DFT results

| crystal | space group | theory | rigidity modulus [GPa] | Young's modulus E [GPa] | Poisson's ratio ν | theoretical density [g cm⁻³] | bulk modulus B [GPa] | Ranganathan–Ostoja-Starzewski anisotropy index |
|---|---|---|---|---|---|---|---|---|
| Cs2PdI2Br4 | I4/mmm | r2SCAN+rVV10 | 8.3 | 21.5 | 0.30 | 4.99 | 18.2 | 4.1 |